First-principles data

bare non-crystalline InGaZnO4, surface Ga atom (bonded to 4 O, and to F of the adsorbate; 1.7 Å below the adsorbate-free surface's top heavy atom) beside intact adsorbed XeF2, coverage 0.86 per nm² by PBEsol ΔSCF on r2SCAN+rVV10 geometries (remark: its lab check passed, but had no case like this; one small patch, and a learned potential made the glass; its calibration, in a metal, may not carry over; at best metastable, as a reacted form is lower) → core-level Ga 2p3/2 binding energy (from the vacuum level of the adsorbate-free surface, calibrated to one measured line) 1122.75 eV